ordered Sn$_{0.25}$Si$_{0.25}$Ge$_{0.5}$O$_{2}$ (No. 2); DFT-r2SCAN; longest Si bond length in the first coordination shell 1.850 angstrom